First-principles data

With r2SCAN+rVV10 on rev-vdW-DF2 geometries, we obtain for an ordered monolayer of the carboxylic acid C13H10O2 (R-COOH → RCOO* + ½ H2, R = biphenyl-4-yl) on bare Ta(110) (3.72 molecules per nm², 2 per cell) (remark: this kind of calculation missed its lab check; such changes were mostly too negative; a carboxylate has bent over, and binds through its carbon too) a change in work function on coating of -1.42 eV.
With optB88-vdW on rev-vdW-DF2 geometries, we obtain for an ordered monolayer of the phosphonic acid C6H7O3P (R-PO(OH)2 → RPO3* + H2, R = phenyl) on unmodified rhodium (111) (3.22 molecules per square nanometre, with 1 in the computational cell) (remark: this kind of calculation missed its lab check; such changes were mostly too negative; noisy by about 0.05 eV) a change in work function on coating of -1.09 eV.